When a surface Hf atom (bonded to 4 O, and to O of the adsorbate; 0.8 Å below the adsorbate-free surface's top heavy atom) beside intact adsorbed acetic acid on pristine monoclinic HfO2(001) (surface coverage 0.95 nm⁻²) is calculated with PBEsol ΔSCF on r2SCAN+rVV10 geometries (remark: its lab check passed, but had no case like this; the surface is metastable, as it has a lower form; its calibration, in a metal, may not carry over; at best metastable, as a reacted form is lower; a bond of the surface opens; less sure for a transition metal in a compound), the core-level Hf 4f7/2 binding energy (from the vacuum level of the adsorbate-free surface, calibrated to one measured line) is 21.61 eV.